Simulation summary

antipolar orthorhombic (Pbca) HfO2 with Tb on 18.8% of the cation sites and compensating vacancies on 4.69% of the O sites, stress-free, one quasi-random Hf26Tb6O61 cell
functional: HSE06 on r²SCAN+rVV10 geometries
remark: not checked against measurements; the polar phase is strongly distorted; a more distorted form of the stress-free antipolar phase is lower; 4f levels left out
highest occupied level relative to that of the polar Pca2_1 phase, aligned at the anions: -0.15 eV
anion-aligned conduction band edge, with the polar Pca21 phase's conduction band edge as zero: -0.30 eV

ZrO2 with the monoclinic P21/c structure and dual cation substitution by Ba (6.25%) and Ta (12.5%), fully relaxed, single Zr26Ta4Ba2O64 SQS
functional: HSE06 on r²SCAN+rVV10 geometries
remark: not checked against measurements
highest occupied level relative to that of the polar Pca2_1 phase, aligned at the anions: -0.16 eV
anion-aligned conduction band edge, with the polar Pca21 phase's conduction band edge as zero: -0.03 eV